{"compound": "Hf0.5Zr0.5O2:(Lu,Nb) in the polar Pca2₁ phase, on 12.5% and 12.5% of cation sites respectively", "system": "stress-free, one quasi-random Hf12Zr12Lu4Nb4O64 cell, single domain, axis 1 the long one and 3 along the polarization as counted from fluorite", "method": "r2SCAN meta-GGA", "remark": "not checked against measurements", "piezoelectric tensor component d33 [pm/V]": -1.8, "piezoelectric tensor component d31 [pm/V]": -6.5, "piezoelectric tensor component d32 [pm/V]": -2.5, "piezoelectric tensor component d15 [pm/V]": -4.9, "piezoelectric tensor component d24 [pm/V]": 8.8, "effective thin-film piezoelectric constant d33,f, clamped in plane, along c [pm/V]": -4.15}
{"compound": "Ge-doped polar orthorhombic Hf0.25Zr0.75O2 (Pca2₁) with Ge on 3.12% of cation sites", "system": "stress-free, one quasi-random Zr24Hf7GeO64 cell, single domain, axis 1 the long one and 3 along the polarization as counted from fluorite", "method": "HSE06 hybrid DFT", "remark": "not checked against measurements", "piezoelectric tensor component d33 [pm/V]": -1.8, "piezoelectric tensor component d31 [pm/V]": -6.0, "piezoelectric tensor component d32 [pm/V]": -2.0, "piezoelectric tensor component d15 [pm/V]": -5.9, "piezoelectric tensor component d24 [pm/V]": 8.6, "effective thin-film piezoelectric constant d33,f, clamped in plane, along c [pm/V]": -3.78}
{"compound": "wurtzite GaN with Li on 8.33% of the cation sites and Si on 16.7% of the cation sites", "system": "stress-free, one quasi-random Ga36Si8Li4N48 cell, single domain", "method": "DFT-LDA", "remark": "the same calculation in r2SCAN+rVV10 missed its lab check", "piezoelectric tensor component d33 [pm/V]": 2.9, "piezoelectric tensor component d31 [pm/V]": -1.4, "piezoelectric tensor component d15 [pm/V]": -3.2, "effective thin-film piezoelectric constant d33,f, clamped in plane, along c [pm/V]": 2.19}
{"compound": "Zr-doped polar orthorhombic HfO2 (Pca2₁) with Zr on 25% of cation sites", "system": "stress-free, one quasi-random Hf24Zr8O64 cell, single domain, axis 1 the long one and 3 along the polarization as counted from fluorite", "method": "r2SCAN+rVV10", "remark": "not checked against measurements", "piezoelectric tensor component d33 [pm/V]": -2.2, "piezoelectric tensor component d31 [pm/V]": -2.4, "piezoelectric tensor component d32 [pm/V]": -2.1, "piezoelectric tensor component d15 [pm/V]": -2.4, "piezoelectric tensor component d24 [pm/V]": 6.9, "effective thin-film piezoelectric constant d33,f, clamped in plane, along c [pm/V]": -3.65}
{"compound": "wurtzite AlN with Mg on 12.5% of the cation sites and compensating vacancies on 4.17% of the N sites", "system": "stress-free, one quasi-random Al42Mg6N46 cell, single domain", "method": "HSE06 hybrid DFT", "remark": "the same calculation in r2SCAN+rVV10 missed its lab check", "piezoelectric tensor component d33 [pm/V]": 7.8, "piezoelectric tensor component d31 [pm/V]": -3.0, "piezoelectric tensor component d15 [pm/V]": -3.4, "effective thin-film piezoelectric constant d33,f, clamped in plane, along c [pm/V]": 5.65}
{"compound": "(Zn, W)-codoped w-AlN with Zn on 6.25% and W on 2.08% of cation sites", "system": "stress-free, one quasi-random Al44Zn3WN48 cell, single domain", "method": "DFT-LDA", "remark": "the same calculation in r2SCAN+rVV10 missed its lab check", "piezoelectric tensor component d33 [pm/V]": 7.0, "piezoelectric tensor component d31 [pm/V]": -2.8, "piezoelectric tensor component d15 [pm/V]": -3.2, "effective thin-film piezoelectric constant d33,f, clamped in plane, along c [pm/V]": 5.11}
{"compound": "wurtzite AlN containing 33.3 at.% gallium relative to total cations", "system": "stress-free, one quasi-random Al32Ga16N48 cell, single domain", "method": "r2SCAN+rVV10", "remark": "this method missed its lab check", "piezoelectric tensor component d33 [pm/V]": 3.9, "piezoelectric tensor component d31 [pm/V]": -1.8, "piezoelectric tensor component d15 [pm/V]": -3.0, "effective thin-film piezoelectric constant d33,f, clamped in plane, along c [pm/V]": 2.99}
{"compound": "(Ca, Zr)-codoped w-AlN with Ca on 8.33% and Zr on 8.33% of cation sites", "system": "stress-free, one quasi-random Al40Ca4Zr4N48 cell, single domain", "method": "DFT (PBEsol)", "remark": "the same calculation in r2SCAN+rVV10 missed its lab check", "piezoelectric tensor component d33 [pm/V]": 10.9, "piezoelectric tensor component d31 [pm/V]": -4.4, "piezoelectric tensor component d15 [pm/V]": -4.1, "effective thin-film piezoelectric constant d33,f, clamped in plane, along c [pm/V]": 7.00}
{"compound": "wurtzite Ga0.75Sc0.25N containing 12.5 at.% lutetium relative to total cations", "system": "stress-free, one quasi-random Ga30Sc12Lu6N48 cell, single domain", "method": "r2SCAN+rVV10", "remark": "this method missed its lab check", "piezoelectric tensor component d33 [pm/V]": 21.3, "piezoelectric tensor component d31 [pm/V]": -8.0, "piezoelectric tensor component d15 [pm/V]": -3.0, "effective thin-film piezoelectric constant d33,f, clamped in plane, along c [pm/V]": 11.24}
{"compound": "wurtzite Zn0.67Mg0.33O with Ga on 12.5% of the cation sites and compensating vacancies on 6.25% of the cation sites", "system": "stress-free, one quasi-random Zn23Mg16Ga6O48 cell, single domain", "method": "DFT (PBEsol)", "remark": "the same calculation in r2SCAN+rVV10 missed its lab check", "piezoelectric tensor component d33 [pm/V]": 26.8, "piezoelectric tensor component d31 [pm/V]": -11.0, "piezoelectric tensor component d15 [pm/V]": -10.4, "effective thin-film piezoelectric constant d33,f, clamped in plane, along c [pm/V]": 12.40}
{"compound": "(Li, Ti)-codoped w-GaN with Li on 12.5% and Ti on 25% of cation sites", "system": "stress-free, one quasi-random Ga30Ti12Li6N48 cell, single domain", "method": "DFT (PBEsol)", "remark": "the same calculation in r2SCAN+rVV10 missed its lab check; functionals disagree widely", "piezoelectric tensor component d33 [pm/V]": 9.3, "effective thin-film piezoelectric constant d33,f, clamped in plane, along c [pm/V]": 6.09}
{"compound": "nickel-doped ZrO2 in the polar Pca2_1 phase, Ni on 3.12% of cation sites with compensating V_O on 1.56% of O sites", "system": "stress-free, one quasi-random Zr31NiO63 cell, single domain, axis 1 the long one and 3 along the polarization as counted from fluorite", "method": "DFT-LDA", "remark": "not checked against measurements", "piezoelectric tensor component d33 [pm/V]": -3.1, "piezoelectric tensor component d31 [pm/V]": -0.4, "piezoelectric tensor component d32 [pm/V]": -2.9, "piezoelectric tensor component d15 [pm/V]": -1.6, "piezoelectric tensor component d24 [pm/V]": 9.4, "effective thin-film piezoelectric constant d33,f, clamped in plane, along c [pm/V]": -4.26}
{"compound": "barium-doped Hf0.5Zr0.5O2 in the polar Pca2_1 phase, Ba on 3.12% of cation sites with compensating V_O on 1.56% of O sites", "system": "stress-free, one quasi-random Zr16Hf15BaO63 cell, single domain, axis 1 the long one and 3 along the polarization as counted from fluorite", "method": "DFT-LDA", "remark": "not checked against measurements", "piezoelectric tensor component d33 [pm/V]": -3.2, "piezoelectric tensor component d31 [pm/V]": -0.8, "piezoelectric tensor component d32 [pm/V]": -3.3, "piezoelectric tensor component d15 [pm/V]": -1.9, "piezoelectric tensor component d24 [pm/V]": 7.5, "effective thin-film piezoelectric constant d33,f, clamped in plane, along c [pm/V]": -4.59}
{"compound": "(Ca, Hf)-codoped w-AlN with Ca on 12.5% and Hf on 12.5% of cation sites", "system": "stress-free, one quasi-random Al36Ca6Hf6N48 cell, single domain", "method": "r2SCAN meta-GGA", "remark": "the same calculation in r2SCAN+rVV10 missed its lab check", "piezoelectric tensor component d33 [pm/V]": 11.9, "piezoelectric tensor component d31 [pm/V]": -4.6, "piezoelectric tensor component d15 [pm/V]": -2.9, "effective thin-film piezoelectric constant d33,f, clamped in plane, along c [pm/V]": 7.60}
{"compound": "Zr-doped polar orthorhombic HfO2 (Pca2₁) with Zr on 75% of cation sites", "system": "stress-free, one quasi-random Zr24Hf8O64 cell, single domain, axis 1 the long one and 3 along the polarization as counted from fluorite", "method": "DFT-LDA", "remark": "not checked against measurements", "piezoelectric tensor component d33 [pm/V]": -3.2, "piezoelectric tensor component d31 [pm/V]": -0.9, "piezoelectric tensor component d32 [pm/V]": -2.6, "piezoelectric tensor component d15 [pm/V]": -1.9, "piezoelectric tensor component d24 [pm/V]": 8.5, "effective thin-film piezoelectric constant d33,f, clamped in plane, along c [pm/V]": -4.45}
{"compound": "wurtzite Al0.67Sc0.33N with 4.17% of the anions replaced by As", "system": "stress-free, one quasi-random Al32Sc16N46As2 cell, single domain", "method": "r2SCAN meta-GGA", "remark": "the same calculation in r2SCAN+rVV10 missed its lab check", "piezoelectric tensor component d33 [pm/V]": 12.5, "piezoelectric tensor component d31 [pm/V]": -4.6, "piezoelectric tensor component d15 [pm/V]": -2.6, "effective thin-film piezoelectric constant d33,f, clamped in plane, along c [pm/V]": 8.08}
{"compound": "ZrO2:(Y,W) in the polar Pca2₁ phase, on 12.5% and 6.25% of cation sites respectively", "system": "stress-free, one quasi-random Zr26Y4W2O64 cell, single domain, axis 1 the long one and 3 along the polarization as counted from fluorite", "method": "DFT (PBEsol)", "remark": "not checked against measurements", "piezoelectric tensor component d33 [pm/V]": -3.0, "piezoelectric tensor component d31 [pm/V]": -4.2, "piezoelectric tensor component d32 [pm/V]": -3.0, "piezoelectric tensor component d15 [pm/V]": -4.2, "piezoelectric tensor component d24 [pm/V]": 9.6, "effective thin-film piezoelectric constant d33,f, clamped in plane, along c [pm/V]": -5.24}
{"compound": "ZrO2:(Y,Nb) in the polar Pca2₁ phase, on 6.25% and 6.25% of cation sites respectively", "system": "stress-free, one quasi-random Zr28Y2Nb2O64 cell, single domain, axis 1 the long one and 3 along the polarization as counted from fluorite", "method": "r2SCAN meta-GGA", "remark": "not checked against measurements", "piezoelectric tensor component d33 [pm/V]": -2.0, "piezoelectric tensor component d31 [pm/V]": -4.9, "piezoelectric tensor component d32 [pm/V]": -3.0, "piezoelectric tensor component d15 [pm/V]": -4.1, "piezoelectric tensor component d24 [pm/V]": 9.6, "effective thin-film piezoelectric constant d33,f, clamped in plane, along c [pm/V]": -4.32}
{"compound": "(Li, Nb)-codoped w-GaN with Li on 16.7% and Nb on 16.7% of cation sites", "system": "stress-free, one quasi-random Ga32Li8Nb8N48 cell, single domain", "method": "r2SCAN+rVV10", "remark": "this method missed its lab check; the gap is narrow, which makes responses unsure", "piezoelectric tensor component d33 [pm/V]": 8.4, "piezoelectric tensor component d31 [pm/V]": -3.0, "piezoelectric tensor component d15 [pm/V]": -3.1, "effective thin-film piezoelectric constant d33,f, clamped in plane, along c [pm/V]": 5.78}
{"compound": "polar orthorhombic (Pca21) Hf0.5Zr0.5O2 with Al on 6.25% of the cation sites, Si on 3.12% of the cation sites and compensating vacancies on 1.56% of the O sites", "system": "stress-free, one quasi-random Zr15Hf14Al2SiO63 cell, single domain, axis 1 the long one and 3 along the polarization as counted from fluorite", "method": "r2SCAN meta-GGA", "remark": "not checked against measurements; the polar phase is strongly distorted; uncertain, as one strain is very soft", "piezoelectric tensor component d33 [pm/V]": -2.3, "piezoelectric tensor component d31 [pm/V]": -6.0, "piezoelectric tensor component d32 [pm/V]": -1.4, "piezoelectric tensor component d15 [pm/V]": -12.7, "piezoelectric tensor component d24 [pm/V]": 11.0}
{"compound": "wurtzite Ga0.75Sc0.25N containing 8.33 at.% lanthanum relative to total cations", "system": "stress-free, one quasi-random Ga32Sc12La4N48 cell, single domain", "method": "r2SCAN+rVV10", "remark": "this method missed its lab check", "piezoelectric tensor component d33 [pm/V]": 13.6, "piezoelectric tensor component d31 [pm/V]": -5.3, "piezoelectric tensor component d15 [pm/V]": -6.0, "effective thin-film piezoelectric constant d33,f, clamped in plane, along c [pm/V]": 8.33}
{"compound": "(Ca, Ta)-codoped w-AlN with Ca on 25% and Ta on 12.5% of cation sites", "system": "stress-free, one quasi-random Al30Ca12Ta6N48 cell, single domain", "method": "r2SCAN meta-GGA", "remark": "the same calculation in r2SCAN+rVV10 missed its lab check", "piezoelectric tensor component d33 [pm/V]": 27.3, "piezoelectric tensor component d31 [pm/V]": -8.7, "piezoelectric tensor component d15 [pm/V]": -4.4, "effective thin-film piezoelectric constant d33,f, clamped in plane, along c [pm/V]": 14.76}
{"compound": "wurtzite Al0.75Sc0.25N containing 16.7 at.% lanthanum relative to total cations", "system": "stress-free, one quasi-random Al28Sc12La8N48 cell, single domain", "method": "DFT-LDA", "remark": "the same calculation in r2SCAN+rVV10 missed its lab check", "piezoelectric tensor component d33 [pm/V]": 23.4, "piezoelectric tensor component d31 [pm/V]": -10.2, "piezoelectric tensor component d15 [pm/V]": -9.8, "effective thin-film piezoelectric constant d33,f, clamped in plane, along c [pm/V]": 11.20}
{"compound": "(Na, B)-codoped w-ZnO with Na on 4.17% and B on 4.17% of cation sites", "system": "stress-free, one quasi-random Zn44Na2B2O48 cell, single domain", "method": "DFT-LDA", "remark": "the same calculation in r2SCAN+rVV10 missed its lab check", "piezoelectric tensor component d33 [pm/V]": 10.8, "piezoelectric tensor component d31 [pm/V]": -5.5, "piezoelectric tensor component d15 [pm/V]": -13.3, "effective thin-film piezoelectric constant d33,f, clamped in plane, along c [pm/V]": 5.27}
{"compound": "polar orthorhombic (Pca21) Hf0.5Zr0.5O2 with Y on 12.5% of the cation sites and Ta on 12.5% of the cation sites", "system": "stress-free, one quasi-random Hf12Zr12Y4Ta4O64 cell, single domain, axis 1 the long one and 3 along the polarization as counted from fluorite", "method": "r2SCAN+rVV10", "remark": "not checked against measurements", "piezoelectric tensor component d33 [pm/V]": -2.8, "piezoelectric tensor component d31 [pm/V]": -3.7, "piezoelectric tensor component d32 [pm/V]": -2.2, "piezoelectric tensor component d15 [pm/V]": -3.2, "piezoelectric tensor component d24 [pm/V]": 8.1, "effective thin-film piezoelectric constant d33,f, clamped in plane, along c [pm/V]": -4.62}
{"compound": "wurtzite AlN with Mg on 8.33% of the cation sites and Ge on 8.33% of the cation sites", "system": "stress-free, one quasi-random Al40Mg4Ge4N48 cell, single domain", "method": "DFT (PBEsol)", "remark": "the same calculation in r2SCAN+rVV10 missed its lab check", "piezoelectric tensor component d33 [pm/V]": 6.2, "piezoelectric tensor component d31 [pm/V]": -2.6, "piezoelectric tensor component d15 [pm/V]": -3.4, "effective thin-film piezoelectric constant d33,f, clamped in plane, along c [pm/V]": 4.61}
{"compound": "ytterbium-doped Hf0.5Zr0.5O2 in the polar Pca2_1 phase, Yb on 18.8% of cation sites with compensating V_O on 4.69% of O sites", "system": "stress-free, one quasi-random Hf13Zr13Yb6O61 cell, single domain, axis 1 the long one and 3 along the polarization as counted from fluorite", "method": "HSE06 hybrid DFT", "remark": "not checked against measurements; the polar phase is strongly distorted", "piezoelectric tensor component d33 [pm/V]": -0.4, "piezoelectric tensor component d31 [pm/V]": 0.5, "piezoelectric tensor component d32 [pm/V]": -1.5, "piezoelectric tensor component d15 [pm/V]": 2.9, "piezoelectric tensor component d24 [pm/V]": 9.6, "effective thin-film piezoelectric constant d33,f, clamped in plane, along c [pm/V]": -0.72}
{"compound": "wz-AlN containing Mg and Hf at overall cation-site fractions of 12.5% and 12.5%, with the dopants arranged in unbroken columns along [0001]", "system": "stress-free, Al36Mg6Hf6N48 cell, single domain", "method": "r2SCAN meta-GGA", "remark": "the same calculation in r2SCAN+rVV10 missed its lab check", "piezoelectric tensor component d33 [pm/V]": 9.9, "piezoelectric tensor component d31 [pm/V]": -3.8, "piezoelectric tensor component d15 [pm/V]": -2.4, "effective thin-film piezoelectric constant d33,f, clamped in plane, along c [pm/V]": 6.87}
{"compound": "wurtzite Al0.75Sc0.25N with Ge on 6.25% of the cation sites and compensating vacancies on 2.08% of the cation sites", "system": "stress-free, one quasi-random Al32Sc12Ge3N48 cell, single domain", "method": "DFT-LDA", "remark": "the same calculation in r2SCAN+rVV10 missed its lab check", "piezoelectric tensor component d33 [pm/V]": 16.9, "piezoelectric tensor component d31 [pm/V]": -5.8, "piezoelectric tensor component d15 [pm/V]": -3.3, "effective thin-film piezoelectric constant d33,f, clamped in plane, along c [pm/V]": 10.56}
{"compound": "wurtzite Al0.75Sc0.25N containing 8.33 at.% yttrium relative to total cations", "system": "stress-free, one quasi-random Al32Sc12Y4N48 cell, single domain", "method": "r2SCAN+rVV10", "remark": "this method missed its lab check", "piezoelectric tensor component d33 [pm/V]": 18.8, "piezoelectric tensor component d31 [pm/V]": -7.1, "piezoelectric tensor component d15 [pm/V]": -3.2, "effective thin-film piezoelectric constant d33,f, clamped in plane, along c [pm/V]": 10.62}
{"compound": "wurtzite AlN with Sc on 16.7% of the cation sites, with the dopants filling adjacent basal planes in turn", "system": "stress-free, Al40Sc8N48 cell, single domain", "method": "DFT-LDA", "piezoelectric tensor component d33 [pm/V]": 8.6, "piezoelectric tensor component d31 [pm/V]": -3.5, "piezoelectric tensor component d15 [pm/V]": -4.3, "effective thin-film piezoelectric constant d33,f, clamped in plane, along c [pm/V]": 5.65}
{"compound": "wurtzite AlN with Fe on 4.17% of the cation sites", "system": "stress-free, one quasi-random Al46Fe2N48 cell, single domain", "method": "DFT-LDA", "remark": "the same calculation in r2SCAN+rVV10 missed its lab check", "piezoelectric tensor component d33 [pm/V]": 6.0, "piezoelectric tensor component d31 [pm/V]": -2.5, "piezoelectric tensor component d15 [pm/V]": -3.1, "effective thin-film piezoelectric constant d33,f, clamped in plane, along c [pm/V]": 4.41}